First-principles data

| compound | case | method | remark | Δ(2γ_int) per solute atom in the Rice-Wang model, solute at its most stable site on either fracture surface (negative = embrittling) [eV] | segregation-induced change in ideal work of fracture per unit area, solute at its most stable site on either fracture surface [J/m2] |
|---|---|---|---|---|---|
| Y at the Σ13 (510)[001] symmetric tilt grain boundary in bcc Mo | one solute atom per 0.76 nm² | r²SCAN | only its sign was checked against measurements | -1.47 | -0.31 |